First-principles data

Compound & Space group & Case & Method & Remark & Result \\
\hline
O on N's site in a stack of monoclinic ZrO2(010) between TiN(001) electrodes with 5.5 more O per nm² & - & interface 1, first electrode layer from the oxide, 5 titanium neighbours, N = 9.2×10¹³ cm⁻² & HSE06 & one site in one model; only its sign was checked against measurements & shift of the metal/oxide barrier for electrons (positive toward higher effective work function) 0.02 eV \\
reactant complex of the gas-phase reaction Hf(CH3O)3Cp + B(OH)(OSiH3)2 → Hf(OB(OSiH3)2)(CH3O)3 + CpH & - & singlet; second reactant: a molecular model of boron's hydroxyl; surface modeled: silica & ωB97X-D3(BJ) & - & S − S(separated reactants) at 298 K and 1 bar -223.4 J/(mol K); O···B separation in the additional bonding contact between the reactants 1.52 Å; O-B Mayer bond order (extra bond between the reactants) 0.73; Hirshfeld charge of the first reactant fragment 0.24 e \\
Pca2₁ ZrO2 with 6.25% Ge on the cation sites & - & film orientation (001), biaxial strain -1%, alloy model: one Zr30Ge2O64 SQS, domain state: single, tensor axes: 1 = long axis, 3 = P direction from the fluorite reference & PBEsol & not checked against measurements & d33,eff of a clamped film along the film normal -3.89 pm/V \\
Pt2Al3 & P-3m1 & stoichiometric crystal & r2SCAN + transition-state theory with r2SCAN vibrations & this method missed its lab check on diffusion in compounds; a lower path may exist & E_a of Al net-transport diffusivity (not tracer) at 300 °C, ⊥ c 2.68 eV; log10[D_Al (cm² s⁻¹)] for net mass transport, not tracer diffusion, at 100 °C, ⊥ c -37.4; log10[D_Al (cm² s⁻¹)] for net mass transport, not tracer diffusion, at 300 °C, ⊥ c -24.7; log10[D_Al (cm² s⁻¹)] for net mass transport, not tracer diffusion, at 400 °C, ⊥ c -21.2; basal-plane Arrhenius prefactor of the net-transport diffusivity of Al, not tracer 0.07 cm²/s; activation volume for net-transport (non-tracer) diffusion of Al in the basal plane -0.45 atomic volumes \\
the gas-phase dissociative ionization e⁻ + P(NH2)2 → P(NH2)⁺ + NH2 + 2 e⁻ & - & - & r2SCAN-D4//ωB97X-D3(BJ) & not checked against measurements & thermochemical threshold at 0 K 10.76 eV \\
loss of one O atom from adsorbed CO2 to the Ir(111) surface, leaving CO* and O* & - & - & r2SCAN+rVV10//rev-vdW-DF2 & not checked against measurements & reaction energy for separately adsorbed reactants and products -0.99 eV \\
wurtzite GaN & P63mc, No. 186 & complex of a Ga vacancy and interstitial H, net magnetization 1 μB (q = +1), 2 μB (q = 0) & DD-r2SCAN & the spin is unsure; may be a broken-symmetry spin state; such values missed their lab check & energy released on relaxing charge state +1 from the equilibrium geometry of charge state 0 to its own 0.66 eV; Huang–Rhys factor in charge state +1, starting from the geometry of charge state 0 17; effective phonon energy ħΩ in charge state +1, along the +1/0 configuration coordinate 34 meV; energy released on relaxing charge state 0 from the equilibrium geometry of charge state +1 to its own 0.54 eV; Huang–Rhys factor in charge state 0, starting from the geometry of charge state +1 14; effective phonon energy ħΩ in charge state 0, along the +1/0 configuration coordinate 33 meV \\
the 180° domain wall on (110) in polar orthorhombic (Pca21) HfO2 & - & with the tetragonal pattern reversed and the polar layers shifted by half a cell & r2SCAN+rVV10 & not checked against measurements & E_DW 790.9 mJ/m²; energy barrier for collective wall migration by one step (O remains in its cation tetrahedron) 134.8 mJ/m²; change of P across the DW, with O remaining inside its cation tetrahedron 108.0 μC/cm²; normal expansion at the domain wall, δ_⊥ 1 pm \\
loss of one H atom from adsorbed CNC(CH3)NC to the Rh(111) surface, leaving CNC(CH2)NC* and H* & - & - & optB88-vdW//rev-vdW-DF2 & not checked against measurements & reaction energy for separately adsorbed reactants and products 0.79 eV \\
C on Se's site in free-standing monolayer SnSe (puckered) & - & - & r2SCAN+rVV10 + spin-orbit coupling & depends on the cell's size; one charge is never the lowest in HSE06 (negative U); an unsure charge correction; such values missed their lab check & double donor level (+2/+1) above E_v -0.19 eV; double donor level (+2/+1) below E_c 1.49 eV; ε(+2/+1) vs. vacuum -4.84 eV \\
C6H6-covered Si-terminated TiSi(210) surface (cell axes b < c < a) & - & A = 0.97 nm² & rev-vdW-DF2 & not checked against measurements & mean energy of adsorption per adsorbed species at 1.0 nm⁻² (more negative = stronger binding, zero = unbound) -0.65 eV; mean energy of adsorption per adsorbed species at 2.1 nm⁻² (more negative = stronger binding, zero = unbound) -0.65 eV; mean energy of adsorption per adsorbed species at 3.1 nm⁻² (more negative = stronger binding, zero = unbound) -0.62 eV; mean energy of adsorption per adsorbed species at 4.1 nm⁻² (more negative = stronger binding, zero = unbound) -0.62 eV \\
a free-standing (001) film of 6 cation layers cut from polar orthorhombic (Pca21) ZrO2 & - & polar axis c, with 2 × (O added as a peroxide) on each face per 27 Å² cell, faces named by its polarization as cut & r2SCAN+rVV10 & not checked against measurements; the film left that phase as it relaxed, and what it became depends on the search & mean nearest-neighbor cation–anion distance in cation layer 1 from the polarization's positive face 2.116 Å; mean nearest-neighbor cation–anion distance in cation layer 2 from the polarization's positive face 2.137 Å; mean nearest-neighbor cation–anion distance in cation layer 3 from the polarization's positive face 2.139 Å; mean nearest-neighbor cation–anion distance in cation layer 4 from the polarization's positive face 2.139 Å; mean nearest-neighbor cation–anion distance in cation layer 5 from the polarization's positive face 2.137 Å; mean nearest-neighbor cation–anion distance in cation layer 6 from the polarization's positive face 2.116 Å \\
Σ75 (7-51)[11-2] symmetric tilt grain boundary in rock-salt TaC & - & - & RPBE & not checked against measurements; a lower structure may exist; may depend on the cell's size & work of separation of the interface 2.74 J m-2 \\
Al_Hf–V_O complex at the 180° (100) domain wall in orthorhombic Pca2_1 HfO2 & - & with the tetragonal pattern reversed and the polar layers in register, charge +1, defect at (0, 0, 0) and (0.25, -0.25, 0.25) of the non-polar parent's cell, 3-fold O site, one defect per 51 Å² of wall, wall moving with oxygen crossing the cation plane & LDA on r2SCAN+rVV10 geometries & not checked against measurements & energy barrier for moving the defect-free domain wall over the same wall area 0.124 eV \\
amorphous hydrogenated silicon nitride (SiN:H) with 20 atomic percent hydrogen (simulation cell Si44N62H26) & - & one He atom, at the saddle point, passing through a ring of 6 Si and 6 N at one cell's bottleneck, centered 1.65 Å from the nearest atom of the glass before gas insertion, closest approach He to H 1.76 Å & r2SCAN+rVV10 & the glass is a bond-switching model & Bader charge on He -0.04 e; largest single-atom displacement of the glass network 0.33 Å; strain energy stored in the glass 0.24 eV \\
a-InGaZnO4 (low density, 5.24 g/cc) & - & O atom (bonded to 2 Ga and 1 Zn; 3.37 Å from the defect) at interstitial H (charge -1; as H on metal; nearest metals Zn at 1.7 Å, Zn at 1.8 Å, In at 3.1 Å, In at 3.4 Å and Zn at 3.7 Å) & r2SCAN & not checked against measurements; a learned potential made the glass; the structure isn't a minimum in HSE06; usually not the lowest form at this charge; includes a lasting rearrangement of the glass; without the cell's charged background, about 0.2 eV higher per unit of positive charge; with the core hole its sign may differ & initial-state ΔBE(O 1s) vs. the O mean in the defect-free film 0.12 eV; initial-state O 1s core-level shift (CLS) from the same atom's binding energy in the pristine structure 0.31 eV \\
an interstitial O2 molecule in amorphous In-Ga-Zn oxide (In:Ga:Zn = 5:1:3) & - & at a site beside a void where it rests at charge 0 as a triplet O2 molecule, with O bonded to no metal, and O bonded to In at 2.59 Å, Fermi level at the conduction band minimum, against O2 gas & r2SCAN & a learned potential made the glass; not checked against measurements, and a related check on crystals missed; without dispersion; one site in one model & formation energy of the defect in the 0 charge state 0.30 eV; formation energy of the defect in the -1 charge state 0.07 eV \\
a Ge dangling bond (backed by three O) near the interface of GeO2 on Ge(001) & - & 3.7 Å into the amorphous GeO2 from interface 2, total charge 0, reaction: Ge-H + H′2 → Ge-H′ + HH′ & HISS & one path at one site in one model; the products have a lower arrangement; not checked against measurements & final-state energy relative to the isolated neutral passivated site and gas-phase H2 0.26 eV \\
rearranged F-containing amorphous Al2O3 after replacement of 2.7 O/nm² with 2 F each & - & cell area 1.11 nm² & rev-vdW-DF2//r2SCAN+rVV10 & one patch of a glass that a learned potential made & change in the vacuum level from the unmodified surface, with potentials aligned deep in the slab 0.24 eV \\
SnO2 (P42/mnm) with Ti on 4.17% of the Sn sites (1.1×10²¹ cm⁻³) & - & periodic array of neutral dopants, at the undoped r2SCAN lattice, no spin-orbit coupling & LAK on r2SCAN geometries & not checked against measurements & mean energy of the lowest Ti d level in the conduction band (above the valence band edge) 3.11 eV; bottom of the lowest Ti d level in the conduction band (above the valence band edge) 3.09 eV; top of the lowest Ti d level in the conduction band (above the valence band edge) 3.17 eV; filling of the lowest Ti d level in the conduction band 0.0 %; share on Ti of the lowest Ti d level in the conduction band 82 % \\
interstitial H near the interface of SiO2 with the ±c faces of 4H-SiC & - & 2.4 Å into the 4H-SiC from interface 2, the C face, (000-1), of 4H-SiC against SiO2, bonded to 1 C + 1 Si at charge +1, bonded to 1 C at charge -1, Fermi level at the VBM of 4H-SiC, against H2 molecules & r2SCAN & one site in one model; not checked against measurements & formation energy, charge state +1 0.41 eV; formation energy, charge state 0 0.28 eV; formation energy, charge state -1 1.99 eV \\
hexagonal wurtzite AlN with a cation-site Ti fraction of 2.08% and an anion-site C fraction of 2.08% & - & zero pressure, one Al47TiCN47 SQS & r2SCAN+rVV10 & the same calculation in HSE06 missed its lab check & calculated VBM–CBM gap (counting any defect levels) 3.9 eV \\
HfZrO4 & P-1, No. 2 & Ga dopant on a Zr site, ordered alloy, elemental reference states for all atomic chemical potentials & HSE06 & a hybrid suits this metal reservoir poorly; not checked against measurements & formation energy with the Fermi level at midgap 6.39 eV; lowest-formation-energy charge state at midgap -1 e; E_form at the VBM (q = +1) 6.77 eV; E_form at the VBM (q = -1) 9.12 eV; E_form at the VBM (q = -3) 19.93 eV \\
LuRhIn & Pnma & r2SCAN structure, axes b < a < c & LAK & - & average Fermi velocity 5.60 ×10⁵ m/s \\
gas-phase reaction RhCp(CO)(py) → RhCp(py) + CO & - & py: pyridine & r2SCAN-D4//PBE0-D3(BJ) & not checked against measurements & BDE_298 164.3 kJ/mol \\
(001)-oriented silicon substrate with a clean 2×1 germanium cap three atomic layers thick & - & reaction SiHCl3(g) → SiHCl2* + Cl* (dissociative adsorption; the two halves go to the two atoms of one dimer) at whichever two nearby dimer atoms give the lowest path (bare Ge and bare Ge), surface supercell of 2.36 nm² & transition-state theory on rev-vdW-DF2//r2SCAN+rVV10 & r2SCAN+rVV10 missed its lab check on barriers & log10 of the rate coefficient in s⁻¹ for crossing the barrier out of the adsorbed state at 800 °C 9.5; log10 of the rate coefficient in s⁻¹ for crossing the barrier out of the adsorbed state at 1000 °C 9.8 \\
silicon-doped HfO2, antipolar orthorhombic phase (Pbca), dopant concentration 18.8% of cation sites & - & zero pressure, one Hf26Si6O64 SQS & HSE06 on r2SCAN+rVV10 geometries & not checked against measurements & calculated VBM–CBM gap (counting any defect levels) 5.5 eV \\
La-Mo co-doped m-ZrO2 (P21/c), 6.25 cat% La and 3.12 cat% Mo & - & zero pressure, one Zr29La2MoO64 SQS & r2SCAN+rVV10 & - & mean La charge state from Bader partitioning, positive for electron loss 2.14 e; mean Zr charge state from Bader partitioning, positive for electron loss 2.68 e; mean Mo charge state from Bader partitioning, positive for electron loss 2.84 e; mean O charge state from Bader partitioning, positive for electron loss -1.33 e \\
P42/nmc-phase HfO2 whose cation sites are 6.25% Pb and whose O sites are 3.12% vacant, the vacancies compensating the dopant & - & zero pressure, one Hf30Pb2O62 SQS & r2SCAN+rVV10 & not checked against measurements; the tetragonal cell is distorted, and is tetragonal only on average & pseudocubic short-axis length 5.099 Å; intermediate axis length of the pseudocubic unit cell 5.110 Å; largest of the three pseudocubic cell lengths 5.159 Å \\
N site occupied by Al in a stack of amorphous SiO2 between two TiN(001) contacts with an extra 1.7 O per nm² & - & site 2.0 Å from the electrode's outer plane (interface 1), 5 Ti neighbours, 8.6×10¹³ /cm² & HSE06 & one site in one model; the defect moves or rebonds away from this site; a hybrid's energy for a metal is a doubtful reference; not checked against measurements & formation energy at the electrode's Fermi level (against fcc Al and N2 molecules) 2.46 eV \\
dangling bond on an N atom bonded to two Si, near Si3N4/polar-Al0.25Ga0.75N interfaces & - & Si3N4/Al0.25Ga0.75N interface #2 (N-polar, (000-1)), 3.4 Å on the amorphous Si3N4 side & HSE06 & one site in one model; shallow levels aren't counted; the defect moves or rebonds away from this site & equilibrium charge state with E_F = E_VBM of Al0.25Ga0.75N 1 e; stable defect charge state at E_F = E_C of Al0.25Ga0.75N -1 e \\
amorphous SiO2 with 4.1 OH groups/nm² & - & C atom (in CH3O3S; bonded to 3 H and S) of the adsorbed product of the step OH* + MeSO3H → O3SMe* + H2O, coverage = 0.69/nm2 & r2SCAN+rVV10 & one small patch, and a learned potential made the glass; the surface is metastable, as it has a lower form; the product may have lower forms & carbon–hydrogen bond length 1.09 Å; carbon–sulfur bond length 1.76 Å; height along the surface normal, measured from the adsorbate-free slab's topmost heavy atom 1.5 Å \\